DFT results

Yb2NiCdSn2 [Pmc2_1, No. 26] by r2SCAN meta-GGA → shear modulus 37 GPa, Young's modulus 93 GPa
CuTaN2 [Pna2_1, No. 33], (100)-oriented surface by r2SCAN meta-GGA → surface energy per unit area 1.3 J m-2
Fe2CoPd2 [I4/mmm] by r2SCAN meta-GGA → formation energy per atom -0.2 eV atom⁻¹
NiAs-type VS, no spin by r2SCAN meta-GGA → density ρ 5.21 g/cc, cohesive energy 4.82 eV atom⁻¹, DOS at EF 0.73 per eV per atom; vs experiment: VS (hexagonal, P63/mmc): density = 4.89 g/cm³ (theoretical density)
Li2Ba4OF8 [P4/mmm, No. 123] by HSE06 hybrid DFT → theoretical lowest direct bandgap 4.40 eV, bandgap calculated with spin–orbit coupling (SOC) 4.29 eV
Th3Bi [P4/nmm, No. 129], no spin by r2SCAN meta-GGA → formation energy per atom -0.2 eV atom⁻¹
CsNi14Al8P2 [P4/mmm] by r2SCAN meta-GGA → bulk modulus 98 GPa
FrAc2SbTe2 [P6_3/mmc, No. 194] by r2SCAN+D4 → density ρ 6.59 g/cc, signed distance to the hull of all other phases (positive above) 57 meV/atom
Ti2GaAl4Si [Cmmm, No. 65] by DFT (PBEsol) → shear modulus 97 GPa, Young's modulus 228 GPa
Ag2CrO4 [Pnma], (001) surface, no spin by r2SCAN meta-GGA → surface energy per unit area 0.4 J m-2
Ba2Ca(O2)3 [C2/c, No. 15] by r2SCAN meta-GGA → shear modulus 40 GPa, Young's modulus 103 GPa
MoBe2 [Fd-3m], (100) surface by r2SCAN meta-GGA → work function φ 4.1 eV
Ta4GaC2 [Cmcm, No. 63] by r2SCAN meta-GGA → bulk modulus 250 GPa
chalcopyrite AgAlS2, magnesium dopant on an aluminum site (MgAl) by r2SCAN+rVV10, against HSE06's band edges → depth of the donor charge transition level from the CBM 3.16 eV, acceptor transition level relative to the valence band maximum 0.26 eV, ionization energy of the deepest defect level, measured from the nearer band edge 0.26 eV
Fe2Pd5Pt2 [C2/m, No. 12], (31-3)-oriented surface by r2SCAN meta-GGA → surface energy per unit area 1.7 J m-2
Ba3Ru4Ga12 [P4/mmm, No. 123] by r2SCAN meta-GGA → magnetic moment 0.0 μ_B/atom
Mg5S6 [R-3m, No. 166] by HSE06 hybrid DFT → cell volume per atom 18 Å³/atom
Si2Se3S [P2_1, No. 4] by r2SCAN+rVV10 → magnetic moment 0.0 μ_B/atom
KSn2Sb2 [C2/m, No. 12] by r2SCAN+rVV10 → formation energy per atom -0.3 eV atom⁻¹
ZrSF2 [Pmma, No. 51], (111)-oriented surface by r2SCAN meta-GGA → surface energy per unit area 0.5 J m-2
SrCaU2O8 [C2/m] by r2SCAN meta-GGA → density ρ 7.65 g/cc, signed distance to the hull of all other phases (positive above) 4 meV/atom, cohesive energy 6.59 eV atom⁻¹
Ni10Co5O16 [R-3m, No. 166] by r2SCANh → theoretical lowest direct bandgap 2.51 eV, density ρ 6.61 g/cc, signed distance to the hull of all other phases (positive above) 40 meV/atom
Ru5Si [P-62m, No. 189], (10-10)-oriented surface by r2SCAN meta-GGA → work function φ 4.6 eV
Ca16Bi12Sc15TaS20 [R3m, No. 160] by r2SCAN+rVV10 → theoretical bandgap 0.0 eV